First-principles data

Compound	Symmetry	Functional	Result
Ca$_2$LaS$_3$	Immm, No. 71	r²SCAN	bulk modulus 68 GPa
K4BaNp3O12	Im-3m	r²SCAN	magnetic moment 0.0 μB/atom
steedeite (NaMn$_2$H$_2$Si$_3$BO$_{11}$)	-	r2SCAN+U shifted to the HSE06 gap	refractive index at long wavelengths 1.63; electronic permittivity 2.65; refractive index at 589 nm 1.64; birefringence at long wavelengths 0.016; birefringence at 589 nm 0.016; Abbe number 67
Yb$_4$Zr$_3$O$_{12}$	P1, No. 1	r²SCAN	nearest neighbours (Zr–O) 2.06 Å; nearest neighbours (Yb–O) 2.17 Å
Rb$_4$Fe$_2$O$_5$	C2/c, No. 15	r2SCAN+U	elastic constant (C11) 54.8 GPa; elastic constant (C12) 24.4 GPa; elastic constant (C13) 40.6 GPa; elastic constant (C22) 71.6 GPa; elastic constant (C23) 21.0 GPa; elastic constant (C33) 55.2 GPa
LiNiTc2O8	P-3m1	HSE	calculated gap of one spin 3.89 eV
RhPtSb$_4$	P2$_1$/c, No. 14	r²SCAN	absorption of a small sphere in water (400 to 700 nm) 9.1 μm²/μm³; absorption of a small sphere in water (700 to 1350 nm) 3.9 μm²/μm³
Zr$_2$Ir$_3$Si$_4$	Cmce, No. 64	r²SCAN	interband ε2 (0.5 eV) 49; interband ε2 (0.75 eV) 35; interband ε2 (1 eV) 31; interband ε2 (1.25 eV) 25; interband ε2 (1.5 eV) 24; interband ε2 (2 eV) 18
NiTeO$_4$	Imma, No. 74	r2SCAN+U	gap slope with pressure -7.5 meV/GPa; calculated gap slope with log volume 0.59 eV; calculated least direct gap slope with log volume 0.59 eV; log moment slope with log volume -0.03; hydrostatic bulk modulus 78.4 GPa
Mg$_5$ScS$_6$	C2/m, No. 12	r²SCAN	formation energy -1.7 eV/atom
Ti6BP2	P-62m	r²SCAN	shear modulus 119 GPa; Young's modulus 290 GPa; Poisson ratio 0.22; density 4.76 g/cm³; hydrostatic bulk modulus 169 GPa; universal anisotropy index 0.06
MgPt$_2$In$_3$	Pmc2$_1$, No. 26	r²SCAN	electrons per atom (filled shells, Pt 5d) 9.1; band centre from the Fermi level (filled shells, Pt 5d) -3.47 eV; electrons per atom (filled shells, In 5s) 1.2; band centre from the Fermi level (filled shells, In 5s) -5.92 eV; electrons per atom (filled shells, In 5p) 2.2; band centre from the Fermi level (filled shells, In 5p) -3.74 eV
Sr$_4$MnTiO$_8$	Cmmm, No. 65	r2SCAN+U	elastic constant (C11) 265 GPa; elastic constant (C12) 80.1 GPa; elastic constant (C13) 75.9 GPa; elastic constant (C22) 249 GPa; elastic constant (C23) 79.2 GPa; elastic constant (C33) 265 GPa
C$_{12}$H$_7$NO$_3$	P$\bar{1}$, No. 2	r2SCAN+rVV10	distance to the next valence band 0.04 eV
ZrPt$_4$In	Cmcm, No. 63	r²SCAN	interband ε2 (3 eV) 22; interband ε2 (5 eV) 9.0
Ca2Zn5Si3	P-4m2	r²SCAN	interband ε2 (0.5 eV) 36; interband ε2 (0.75 eV) 24; interband ε2 (1 eV) 22; interband ε2 (1.25 eV) 26; interband ε2 (1.5 eV) 26; interband ε2 (2 eV) 24
YCoC$_2$	Cmcm, No. 63	r²SCAN	formation energy -0.3 eV/atom
AuInSn	P$\bar{1}$, No. 2	r²SCAN	interband ε2 (0.5 eV) 61; interband ε2 (0.75 eV) 60; interband ε2 (1 eV) 65; interband ε2 (1.25 eV) 53; interband ε2 (1.5 eV) 39; interband ε2 (2 eV) 29
Rb$_2$Li$_2$CeO$_4$	C2/m, No. 12	r2SCAN shifted to the HSE06 gap	refractive index at long wavelengths 1.82; electronic permittivity 3.32; refractive index at 589 nm 1.86; birefringence at long wavelengths 0.095; birefringence at 589 nm 0.108; Abbe number 30
NiCo$_4$S$_8$	F$\bar{4}$3m, No. 216	r²SCAN	volume 16 Å³/atom
AgCuSn$_2$S$_4$	Fmm2, No. 42	r²SCAN	density 4.89 g/cm³
Rb2BeSiSe4	Fddd	r2SCAN+rVV10	nearest neighbours (Be–Se) 2.26 Å; nearest neighbours (Si–Se) 2.27 Å; nearest neighbours (Rb–Se) 3.58 Å
Sc$_4$InGaC$_2$	P$\bar{6}$m2, No. 187	r²SCAN	unscreened plasma energy of free electrons 4.04 eV; least unscreened plasma energy over polarisations 0.43 eV; lowest plasmon 12.65 eV; plasmonic quality −ε1/ε2 at 633 nm 0.04; sunlight absorbed by an opaque piece 47 %; daylight through a 10 nm film 37 %
CaCuPtO$_4$	C2/c, No. 15	r²SCAN	elastic constant (C44) 69.7 GPa; elastic constant (C55) 62.8 GPa; elastic constant (C66) 30.7 GPa; elastic constant (C15) 3.7 GPa; elastic constant (C25) -4.8 GPa; elastic constant (C35) 23.7 GPa
HfIrPt	Cmcm, No. 63	r²SCAN	permittivity at 633 nm (ε1) 4.1; permittivity at 633 nm (ε2) 27
Mg(VO)$_2$(PO$_4$)$_2$	C2/m, No. 12	r2SCAN+U	electron mass (along c) 10 m_e; electron mass (normal to the bc plane) 45 m_e
GdZn$_2$	Imma, No. 74	r²SCAN	log moment slope with log volume 0.12; hydrostatic bulk modulus 65.2 GPa
TiPtCu2Zn	P21/m	r²SCAN	formation energy -0.4 eV/atom
K$_2$HI$_2$O$_6$Cl	Pca2$_1$, No. 29	r²SCAN	distance to the next valence band 0.00 eV
Zr$_4$AsP$_3$	R$\bar{3}$m, No. 166	r²SCAN	reflectance (450 nm) 40 %; reflectance (550 nm) 40 %; reflectance (633 nm) 44 %; reflectance (650 nm) 46 %
Ba6Bi2AsSe	P21/c	r2SCAN+rVV10	volume 44 Å³/atom
Tl2CdMnCl6	R-3	r2SCAN+U+rVV10	volume 26 Å³/atom